{"formula": "BaAu2Ga", "sg": "R-3m", "xc": "SevenNet-l3i5 (machine-learned potential)", "volume [Å3/atom]": 26.6}
{"formula": "CaTlSeCl", "sg": "R3m", "xc": "r2SCAN+rVV10", "volume [Å3/atom]": 29.3}